crystal  system  functional  remark  result
Si  substitutional Te next to substitutional C, charge +1, C3v symmetry, local vibrational mode: the only one, 2-fold degenerate  DFT (r2SCAN)  -  share of the mode's kinetic energy (on the defect's C) 0.80; share of the mode's kinetic energy (on a Si 1.92 Å from the defect's C, the highest in share of 3 such) 0.07; share of the mode's kinetic energy (on a Si 1.92 Å from the defect's C, the 2nd highest in share of 3 such) 0.07; share of the mode's kinetic energy (on a Si 1.92 Å from the defect's C, the 3rd highest in share of 3 such) 0.06
tetragonal (P42/nmc) ZrO2 with Sr on 3.12% of the cation sites and compensating vacancies on 1.56% of the O sites  clamped to the polar phase's (001) plane at -2% biaxial strain, in its own lowest orientation, one quasi-random Zr31SrO63 cell  DFT (PBEsol)  not checked against measurements  calculated band gap (counting any defect levels) 3.83 eV